Computed values

r2SCAN run on Cu₃Te₂ [P-3m1], in the Ag₃Te₂ lattice finished: density of states within about 0.2 eV of the Fermi level = 0.503 states/eV per atom, Drude plasma energy (mean over directions) = 3.423 eV, Drude plasma energy (in the basal plane) = 3.628 eV, Drude plasma energy (along c) = 2.969 eV, resistivity times mean free path, ρλ (mean over directions) = 21.41 10⁻¹⁶ Ω m², resistivity times mean free path, ρλ (in the basal plane) = 20.11 10⁻¹⁶ Ω m²
PBEsol run on Zr₂NbRh [P4/mmm] finished: resistivity times mean free path, ρλ (in the basal plane) = 7.757 10⁻¹⁶ Ω m², resistivity times mean free path, ρλ (along c) = 12.13 10⁻¹⁶ Ω m²
HISS run on Cs₂Cd₂SnTe₄ [C2/m], -1% [100] uniaxial strain finished: calculated smallest direct gap = 2.103 eV
MACE-MPA-0 (machine-learned potential) run on BaSrZrNbO₆ [F-43m] finished: formation energy = -3.12 eV per atom
r2SCAN run on inverse Heusler Mn₂FeGa [F-43m] finished: formation energy = 0.03 eV per atom
PET-OMAD-S (machine-learned potential) run on PbSi4C5 [I-4] (remark: without LO-TO splitting) finished: highest zone-center phonon frequency = 810 cm⁻¹
r2SCAN run on CaCu₂Sn₂ [C2/m] (remark: without LO-TO splitting) finished: highest zone-center phonon frequency = 218 cm⁻¹
LDA run on SeTe₂ [P1], +0.5% (001) biaxial strain finished: volume = 29.2 Å³ per atom
r²SCAN+rVV10 run on RuZn₂Ge [P6₃/mmc] finished: density of states within about 0.2 eV of the Fermi level = 0.475 states/eV per atom
WC run on VNi [Cmmm] finished: volume = 11.7 Å³ per atom
PET-OMAD-S (machine-learned potential) run on CsZnAs [P4/nmm] finished: bulk modulus = 26 GPa
r2SCAN run on pyrite platinum pernitride, -1.5% [001] uniaxial strain finished: volume = 9.2 Å³ per atom
PET-OMat-S (machine-learned potential) run on Cs₂CaBr₂I₂ [I4/mmm] finished: shear modulus (Hill average) = 5.70 GPa, Young's modulus (Hill average) = 14.77 GPa, elastic constant C11 = 28.20 GPa, elastic constant C12 = 6.64 GPa, elastic constant C13 = 5.10 GPa, elastic constant C33 = 20.16 GPa
PBEsol+DMFT run on VSi₅C₆ [P3m1] finished: calculated band gap = 0.00 eV
SG4 run on CaZnSi [Imma] finished: calculated band gap = 0.00 eV
WC run on Pt₈Ag [I4/mmm] (remark: doubtful: it includes the strain energy of another functional's geometry) finished: formation energy = 0.02 eV per atom